{"formula": "α-cristobalite SiO2(101) with 4.9 single silanols per nm²", "case": "etch step (*O)3Si(OH) + HCl(g) + H2O(g) → (*O)3SiCl + H2O(g) + H2O(g) (HCl replacing OH, with H2O as the proton's relay), 1.63 nm² cell", "xc": "HSE06-D3(BJ)//r2SCAN+rVV10", "remark": "not checked against measurements", "pre-reaction coadsorption energy of both molecules, negative when bound [eV]": -1.35, "reaction energy at infinite separation of both reactants and products [eV]": 0.11, "energy change from the separated reactants to the products as adsorbed, desorption not included [eV]": -0.32, "desorption energy (E_des) of both product molecules [eV]": 0.43}
{"formula": "H-terminated Si(100)-(2×1), one H per dimer atom", "case": "etch step (*Si)2(*SiH)SiH + H2O(g) + H2O(g) → (*Si)2SiH(OH) + *SiH2 + H2O(g) (H2O breaking the Si-Si dimer bond, with a second H2O as the proton's relay), 1.18 nm² cell", "xc": "RPBE//r2SCAN+rVV10", "remark": "not checked against measurements", "pre-reaction coadsorption energy of both molecules, negative when bound [eV]": -0.01, "reaction energy at infinite separation of both reactants and products [eV]": -0.24, "minimum ΔE_rxn over the sites sampled (separated reactants → separated products) [eV]": -0.30, "energy change from the separated reactants to the products as adsorbed, desorption not included [eV]": -0.21, "ΔE_des of the gaseous product [eV]": -0.02}
{"formula": "β-Si3N4(0001) with 6.0 NH2 and 6.0 NH per nm²", "case": "etch step (*N)2ZrF2 + HF(g) + H2O(g) → (*N)ZrF3 + *NH + H2O(g) (HF breaking the Zr-N back bond, with H2O as the proton's relay; once the site has reacted with 1 HF; Zr in place of the reacting Si atom; the site also has a dative bond to *NH; the site also has a dative bond to *NH2), 1.50 nm² cell", "xc": "rev-vdW-DF2//r2SCAN+rVV10", "remark": "not checked against measurements", "ΔE_ads of the co-adsorbed reactant pair (negative if favorable) [eV]": -1.23}